According to r²SCAN, Mg4Ag3In [P4/mmm] has an interband ε2 (0.5 eV) of 54, an interband ε2 (0.75 eV) of 46, an interband ε2 (1 eV) of 27, an interband ε2 (1.25 eV) of 39, an interband ε2 (1.5 eV) of 41 and an interband ε2 (2 eV) of 18.

At the r²SCAN level, V4CN [P21/c] shows an interband ε2 (0.5 eV) of 39, an interband ε2 (0.75 eV) of 43, an interband ε2 (1 eV) of 42, an interband ε2 (1.25 eV) of 32, an interband ε2 (1.5 eV) of 27 and an interband ε2 (2 eV) of 26.

According to r²SCAN, La2Pd4As3Te [P-4m2] has an interband ε2 (0.5 eV) of 52, an interband ε2 (0.75 eV) of 33, an interband ε2 (1 eV) of 21, an interband ε2 (1.25 eV) of 15, an interband ε2 (1.5 eV) of 12 and an interband ε2 (2 eV) of 14.

According to r²SCAN, La2AgAl4Si3 [P-4m2] has an interband ε2 (3 eV) of 18 and an interband ε2 (5 eV) of 7.2.

According to r²SCAN, Ca4GaSnN2 [Amm2] has an interband ε2 (3 eV) of 11 and an interband ε2 (5 eV) of 5.0.

According to r²SCAN, ZrNbAl2 [P4/mmm] has an interband ε2 (0.5 eV) of 47, an interband ε2 (0.75 eV) of 44, an interband ε2 (1 eV) of 29, an interband ε2 (1.25 eV) of 24, an interband ε2 (1.5 eV) of 21 and an interband ε2 (2 eV) of 13.

According to r²SCAN, YPd5Si2 [Immm] has an interband ε2 (0.5 eV) of 63, an interband ε2 (0.75 eV) of 54, an interband ε2 (1 eV) of 44, an interband ε2 (1.25 eV) of 33, an interband ε2 (1.5 eV) of 26 and an interband ε2 (2 eV) of 19.

At the r2SCAN+rVV10 level, PrAs [Fm-3m] shows an interband ε2 (3 eV) of 9.2 and an interband ε2 (5 eV) of 9.4.

At the r²SCAN level, Y3Pt4Ga4 [Immm] shows an interband ε2 (3 eV) of 14 and an interband ε2 (5 eV) of 6.7.

At the r²SCAN level, Mg4In4Sn5 [I4/m] shows an interband ε2 (0.5 eV) of 220, an interband ε2 (0.75 eV) of 132, an interband ε2 (1 eV) of 79, an interband ε2 (1.25 eV) of 55, an interband ε2 (1.5 eV) of 38 and an interband ε2 (2 eV) of 21.

At the r²SCAN level, Y2In2Ga [C2/m] shows an interband ε2 (0.5 eV) of 67, an interband ε2 (0.75 eV) of 30, an interband ε2 (1 eV) of 27, an interband ε2 (1.25 eV) of 23, an interband ε2 (1.5 eV) of 18 and an interband ε2 (2 eV) of 21.

According to r²SCAN, Y3Mg4Cu4 [Immm] has an interband ε2 (0.5 eV) of 95, an interband ε2 (0.75 eV) of 55, an interband ε2 (1 eV) of 36, an interband ε2 (1.25 eV) of 25, an interband ε2 (1.5 eV) of 18 and an interband ε2 (2 eV) of 15.

At the r²SCAN level, B2 YbMg shows an interband ε2 (0.5 eV) of 83, an interband ε2 (0.75 eV) of 48, an interband ε2 (1 eV) of 30, an interband ε2 (1.25 eV) of 17, an interband ε2 (1.5 eV) of 12 and an interband ε2 (2 eV) of 9.8.

According to r²SCAN, Sr2ScNi3As4 [P-4m2] has an interband ε2 (3 eV) of 9.7 and an interband ε2 (5 eV) of 8.9.

At the r2SCAN+U level, Ba2CeFeO6 [Fm-3m] shows an interband ε2 (0.5 eV) of 8.0, an interband ε2 (0.75 eV) of 1.6, an interband ε2 (1 eV) of 0.94, an interband ε2 (1.25 eV) of 1.1, an interband ε2 (1.5 eV) of 0.69 and an interband ε2 (2 eV) of 0.54.

At the r²SCAN level, CaAuGa [Imm2] shows an interband ε2 (3 eV) of 8.9 and an interband ε2 (5 eV) of 5.8.

According to r²SCAN, δ-YH2 [Fm-3m] has an interband ε2 (3 eV) of 7.5 and an interband ε2 (5 eV) of 4.8.

According to r²SCAN, W5Mo [C2/m] has an interband ε2 (0.5 eV) of 18, an interband ε2 (0.75 eV) of 27, an interband ε2 (1 eV) of 20, an interband ε2 (1.25 eV) of 17, an interband ε2 (1.5 eV) of 19 and an interband ε2 (2 eV) of 27.

According to r²SCAN, ErCoIn5 [P4/mmm] has an interband ε2 (0.5 eV) of 38, an interband ε2 (0.75 eV) of 35, an interband ε2 (1 eV) of 29, an interband ε2 (1.25 eV) of 27, an interband ε2 (1.5 eV) of 26 and an interband ε2 (2 eV) of 37.

According to r²SCAN, TmNiAl [P-62m] has an interband ε2 (0.5 eV) of 49, an interband ε2 (0.75 eV) of 41, an interband ε2 (1 eV) of 29, an interband ε2 (1.25 eV) of 25, an interband ε2 (1.5 eV) of 15 and an interband ε2 (2 eV) of 19.

According to r²SCAN, Nb2Ni3Rh3 [Pmmm] has an interband ε2 (3 eV) of 33 and an interband ε2 (5 eV) of 7.9.

At the r2SCAN+rVV10 level, Ca6CuSb2 [P-62m] shows an interband ε2 (3 eV) of 8.5 and an interband ε2 (5 eV) of 4.2.

At the r²SCAN level, ScTiCu [P4/nmm] shows an interband ε2 (0.5 eV) of 32, an interband ε2 (0.75 eV) of 38, an interband ε2 (1 eV) of 45, an interband ε2 (1.25 eV) of 33, an interband ε2 (1.5 eV) of 21 and an interband ε2 (2 eV) of 20.

At the r²SCAN level, La2NiPt3Al4 [P-4m2] shows an interband ε2 (3 eV) of 7.8 and an interband ε2 (5 eV) of 7.5.

According to r²SCAN, Sc6TeSe2S3 [C2/m] has an interband ε2 (3 eV) of 3.2 and an interband ε2 (5 eV) of 7.4.

At the r²SCAN level, HoNiGa [Pnma] shows an interband ε2 (0.5 eV) of 82, an interband ε2 (0.75 eV) of 61, an interband ε2 (1 eV) of 37, an interband ε2 (1.25 eV) of 23, an interband ε2 (1.5 eV) of 20 and an interband ε2 (2 eV) of 18.

According to r²SCAN, YPd4Sn [Pbam] has an interband ε2 (3 eV) of 11 and an interband ε2 (5 eV) of 6.1.

According to r²SCAN, Ca2Rh3IrGe4 [P-4m2] has an interband ε2 (3 eV) of 11 and an interband ε2 (5 eV) of 6.5.

According to r²SCAN, Ni2PdZn4 [I4/mmm] has an interband ε2 (3 eV) of 9.7 and an interband ε2 (5 eV) of 5.9.

According to r²SCAN, HfZnIn [P-6m2] has an interband ε2 (0.5 eV) of 20, an interband ε2 (0.75 eV) of 24, an interband ε2 (1 eV) of 29, an interband ε2 (1.25 eV) of 28, an interband ε2 (1.5 eV) of 25 and an interband ε2 (2 eV) of 18.

According to r²SCAN, Pt2ZnAl3 [Pmc21] has an interband ε2 (3 eV) of 19 and an interband ε2 (5 eV) of 8.3.

According to r²SCAN, Hf3Re2Zn [P4/mmm] has an interband ε2 (0.5 eV) of 74, an interband ε2 (0.75 eV) of 28, an interband ε2 (1 eV) of 12, an interband ε2 (1.25 eV) of 10, an interband ε2 (1.5 eV) of 11 and an interband ε2 (2 eV) of 9.7.